Simulation summary

Task: estimate the r2SCAN ΔSCF on r2SCAN+rVV10 geometries result for a surface O atom (bonded to H and Si, and to Al of the adsorbate; 0.1 Å above the adsorbate-free surface's top heavy atom) beside intact adsorbed Al(NMe2)3 on low-cristobalite SiO2 (101) facet terminated by single silanols at 4.9/nm² (surface concentration Γ = 0.61 nm⁻²) (remark: its lab check passed, but had no case like this; at best metastable, as a reacted form is lower).
Answer: binding energy Eb of the oxygen 1s level with respect to the vacuum level of the surface without adsorbates (calibrated to one measured line) 539.97 eV, O 1s core-level shift with respect to the substrate line 2.00 eV, O 1s initial-state shift vs. the substrate line 1.85 eV and final-state (screening) contribution to the O 1s binding energy shift from the substrate line 0.15 eV

Q: What does r2SCAN ΔSCF on r2SCAN+rVV10 geometries give for a surface O atom (bonded to Zn and Ga, and to Al of the adsorbate; 0.6 Å below the adsorbate-free surface's top heavy atom) beside the adsorbed product of the step O-AlMe(OiPr)* + H2O → O-Al(OH)(OiPr)* + CH4 (earlier: AlMe2(OiPr) monomer binds at O-H and loses Me as CH4) on amorphous InGaZnO4 surface with OH at an areal density of 6.9 nm⁻² (surface concentration Γ = 0.86 nm⁻²) (remark: its lab check passed, but had no case like this; one small patch, and a learned potential made the glass; the surface is metastable, as it has a lower form; the product may have lower forms)?
A: The binding energy Eb of the oxygen 1s level with respect to the vacuum level of the surface without adsorbates (calibrated to one measured line) is 535.12 eV, the O 1s core-level shift with respect to the substrate line is 0.58 eV, the O 1s initial-state shift vs. the substrate line is -0.23 eV and the final-state (screening) contribution to the O 1s binding energy shift from the substrate line is 0.81 eV.

Task: estimate the PBEsol ΔSCF on r2SCAN+rVV10 geometries result for a surface O atom (bonded to 2 Al, and to Al of the adsorbate; accepting an H bond from O; level with the adsorbate-free surface's top heavy atom) beside the adsorbed product of the step O-AlMe2* + O3 → O-AlMe(CH2-OOOH)* (earlier: AlMe3 monomer binds at O-H and loses Me as CH4) on hydroxylated α-Al2O3(0001) surface with 15.3 bridging OH groups per nm² (surface concentration Γ = 0.73 nm⁻²) (remark: its lab check passed, but had no case like this; the product may have lower forms).
Answer: binding energy Eb of the oxygen 1s level with respect to the vacuum level of the surface without adsorbates (calibrated to one measured line) 534.03 eV and O 1s core-level shift with respect to the substrate line -0.31 eV

Q: What does r2SCAN ΔSCF on r2SCAN+rVV10 geometries give for a surface O atom (bonded to 2 Hf, and to Ti of the adsorbate; 0.1 Å above the adsorbate-free surface's top heavy atom) beside intact adsorbed TiCl4 on clean m-HfO2(-111) (surface concentration Γ = 0.76 nm⁻²) (remark: its lab check passed, but had no case like this)?
A: The binding energy Eb of the oxygen 1s level with respect to the vacuum level of the surface without adsorbates (calibrated to one measured line) is 536.27 eV, the O 1s core-level shift with respect to the substrate line is 0.79 eV, the O 1s initial-state shift vs. the substrate line is 0.86 eV and the final-state (screening) contribution to the O 1s binding energy shift from the substrate line is -0.07 eV.